DFT results

Task: estimate the PET-MAD-S 1.6 (machine-learned potential) result for tetragonal AuPt2Hf (I4/mmm, no. 139).
Answer: shear modulus (VRH average) 78.19 GPa, VRH Young's modulus 205.3 GPa, single-crystal elastic constant C11 254.1 GPa, single-crystal elastic constant C12 150.3 GPa, single-crystal elastic constant C13 141.4 GPa and single-crystal elastic constant C33 270.4 GPa

Q: What does DFT (r2SCAN) give for monoclinic InSc2Y3N6 (C2/m, no. 12)?
A: The length of lattice vector a is 10.57 Å, the b-axis lattice constant is 4.761 Å, the cell length c is 6.683 Å, the theoretical density is 5.780 g/cm³, the mean nearest-neighbour distance is 2.296 Å and the β (conventional cell) is 108.4 °.

Q: What does PET-OMAD-S (machine-learned potential) give for trigonal Zn2AuY3 (P-3m1, no. 164)?
A: The lowest Γ-point phonon frequency excluding acoustic modes (imaginary reported as negative) is 47.89 cm⁻¹.

Q: What does DFT (r2SCAN) give for tetragonal Al5Ni2IrRu2 (P4mm, no. 99) (ε_[100] = +1.5%, uniaxial)?
A: The cell length c is 14.34 Å, the theoretical density is 8.390 g/cm³, the mean nearest-neighbour distance is 2.528 Å, the shortest Al–X distance (X in the first shell) is 2.488 Å, the maximum first-shell bond length around aluminum is 3.033 Å and the strain averaged over the two transverse directions is -0.450 %.